optB88-vdW predicts that SnSiO4 (Cc) has a cell volume per atom of 16.1 Å³/atom.
PBEsol+D3(BJ) gives C8H10N2O6 (P1) (-2.4% uniaxial strain along [100]) a calculated lowest direct band-gap energy E_dir of 2.761 eV.
WC gives Ba2 O8 Pb4 Ti1 (I4/mmm) a calculated lowest direct band-gap energy E_dir of 0.611 eV.
PBEsol predicts that ordered Sn0.5Ge1.5C (P3m1) has a cell volume per atom of 16.9 Å³/atom.
r2SCAN-L predicts that Ge3 Ni1 Pt2 Zr3 (P3m1) has an E_f of -0.91 eV atom⁻¹.
r²SCAN gives Ca1 Fe1 Ge2 Ir1 (F222) (F222 order) a calculated band gap of 0.00 eV.
PET-OMat-S (machine-learned potential) gives Cu1 Hf1 Sn1 (P-62m) a cell volume per atom of 18.7 Å³/atom.
PET-OMat-S (machine-learned potential) predicts that B2 Co3 Mo1 (P6/mmm) has an elastic constant C44 of 174.7 GPa, a Poisson's ratio (Voigt–Reuss–Hill average) of 0.278, a longitudinal wave velocity of the polycrystalline aggregate of 7.165 km s⁻¹, a polycrystalline shear wave velocity of 3.972 km s⁻¹ and a Debye temperature from elastic constants of 617.8 K.